Compound, Space group, System, Functional, Remark, Calculated smallest direct gap [eV]
Cd2SSe, Pmmn, "(100) slab, 9.7 Å film", HISS, doubtful, 0.673
indium aluminum nitride In2AlN3, P-3m1, -, HSE06, -, 2.303
Rb2O, R-3m, "(11-20) surface, 8.3 Å film", HSE06, -, 1.258
cesium potassium iodide Cs2KI3, -, "(11-20) film, about 10 Å thick ({110} on the underlying cubic axes), with Tl for the outermost Cs", HSEsol, -, 3.932
sodium thallium aluminum fluoride NaTl2AlF6, Fm-3m, "(110) slab, 11.7 Å film", HSEsol+SOC, -, 4.984
Ag2ClBr, Fmm2, "(110) slab, 8.1 Å film", HSE06, -, 3.481
lead tin telluride PbSnTe2, Amm2, "sheet, 3 layers", HSE06@PBE, -, 0.715
strontium dithionate, R3, -, r2SCAN+D3(BJ), -, 6.266